Computed values

DFT-PBEsol run on La₄AgHgCu₂Sb₈ (No. 121) finished: ΔE_f = -0.71 eV/atom
PBE+D3(BJ) run on Zn₂SSe (No. 26) (remark: doubtful: it includes the strain energy of another functional's geometry) finished: ΔE_f = -0.78 eV/atom